compound  space group  functional  formation energy [eV atom⁻¹]
Mg1 N1 Nb1 O5 Sc2  P1, triclinic  r2SCAN meta-GGA  -3.06
C1 Cr1 Fe1 Mn1  Pna21, orthorhombic  r2SCAN meta-GGA  0.09
Er1 Ni2 O5 Sc1  P-1, triclinic  r2SCAN+U  -2.74
Hf2 Ni9 Zr1  P63/mmc, hexagonal  r2SCAN meta-GGA  -0.47